optB88-vdW//rev-vdW-DF2 run on reaction Mo(CH2CHCH2)Cp(CO)2* → Mo(CH2CHCH2)Cp(CO)* + CO* on Mo(321) precovered with 1.8 (Cp) per nm², 1.67 nm² cell (remark: the same calculation in rev-vdW-DF2 missed its lab check on clean surfaces' barriers; an adsorbate's ring lies on the surface, and has nearly left its metal; it may split as it lands) finished: activation energy from the adsorbed reactant = 0.45 eV
PBEsol run on Si(100)-(2×1), with one OH and one H on each dimer, and every OH on the same side of the row, band of the Si-H stretch of SiH bonded to three Si (one mode per cell) at the reacting site after the step O-H* + O-HfCl3* → (O)2HfCl2* + HCl (earlier: HfCl4 binds at O-H and loses Cl as HCl), 1.2 nm² cell (remark: not checked against measurements; the product may have lower forms) finished: out-of-plane IR intensity per cell = 8.7 km/mol
HSE06 on r2SCAN geometries run on GaAs (space group F-43m), O interstitial at the As core of the vacancy-type Frank partial, Burgers vector 1/3⟨111⟩, line along ⟨110⟩, fault plane (111), lowest core structure found, one defect per 16.0 Å of line (remark: the same calculation in r2SCAN missed its lab check in Si) finished: dislocation binding energy of the defect with charge 0, positive if attractive = 1.31 eV, dislocation binding energy of the defect with charge -2, positive if attractive = 1.57 eV
HSE06 ΔSCF on r2SCAN geometries run on m-HfO2, V_{O}-La_{Hf} pair, charge -1, on the O site with 3 Hf at 2.04 to 2.14 Å, atom: Hf with 6 O at 2.03 to 2.28 Å, 2.2 Å from the defect (remark: such values missed their lab check, which had only other elements; the frozen core may make Hf's shifts 10 to 20% too large) finished: Hf 4f binding energy shift with respect to the pristine bulk = -1.22 eV
HISS run on substitutional Cu on an Ga site with added H near the amorphous Al2O3/amorphous InGaZnO4 interface, 1.9 Å into the amorphous InGaZnO4 from interface 1 (remark: one site in one model; a metastable level in HSE06; includes a wider rearrangement of the stack; involves a charge at which the stack's own anions bond to each other; its depth differs with its charge; not checked against measurements) finished: thermodynamic charge-state transition energy (+3/+2) measured from the valence band top of amorphous InGaZnO4 = 1.33 eV
rev-vdW-DF2 run on SiH2CH3 adsorbed at Ni/Si-terminated NiSi(111) with 1.9 nm⁻² of pre-adsorbed Me-amd, 1.54 nm² cell, Me-amd: N,N'-dimethylacetamidinate (remark: the layer rearranges into a higher form than its reference, and a lower one may exist; the search may have missed a lower arrangement of the layer) finished: adsorbate net charge from Bader charge analysis = -0.08 e, change in work function due to adsorption = -0.36 eV, highest adsorbate normal-mode frequency (harmonic approximation) = 3002 cm⁻¹
r2SCAN+rVV10 run on NH2/NH-terminated β-Si3N4(0001) (6.0 and 6.0 nm⁻², respectively), reaction N-H* + N-ZnEt* → (N)2Zn* + C2H6 (later ligand exchange; following N-H* + ZnEt2 → N-ZnEt* + C2H6; the grafted Zn is bonded to one N and one NH2 of the surface), 1.50 nm² cell (remark: may be largely strain) finished: energy of the slab's highest occupied state with respect to vacuum after reaction and desorption of any gaseous byproduct = -4.13 eV, E_LUMO − E_vac of the slab after reaction, with any gaseous byproduct removed = -1.11 eV, outward dipole moment change Δμ per cell after the reaction step, relative to the surface before it, excluding any gas-phase product = 0.27 e Å
r2SCAN+rVV10 on r2SCAN geometries run on single interstitial Mo atom in a-As2Se3, charge 0, mean over cells' lowest sites (remark: not checked against measurements; a learned potential made the glass; the guest binds to a flaw of the glass in some cells; the glass settled further in some cells) finished: E_sol (ref. bulk Mo) = -0.22 eV, solution energy (atomic Mo reference) = -6.21 eV